Computed values

crystal & case & functional & remark & result \\
\hline
α-cristobalite SiO$_2$(101) with 4.9 Q³ silanols/nm² & C atom (in C6H17HfN2Se; bonded to 3 H and N; one of 2 alike) of the adsorbed product of the step O-Hf(NEtMe)3* + H2Se → O-Hf(NEtMe)2(SeH)* + HNEtMe (earlier: Hf(NEtMe)4 binds at O-H and loses NEtMe as HNEtMe), coverage 0.61 per nm² & r²SCAN+rVV10 & the product may have lower forms & smallest bonded C–H distance 1.09 Å; largest bonded C–H distance 1.10 Å; bond distance R(C–N) 1.45 Å; height above the topmost non-hydrogen atom of the adsorbate-free surface 4.0 Å \\
clean amorphous InGaZnO$_4$ with adsorbed F$_2$ & coverage 0.86 per nm², intact & r²SCAN+rVV10 & not checked against measurements; one small patch, and a learned potential made the glass; at best metastable, as a reacted form is lower in r2SCAN+rVV10 & adsorption energy, defined as E(adsorbate/surface) − E(surface) − E(free adsorbate) -0.21 eV \\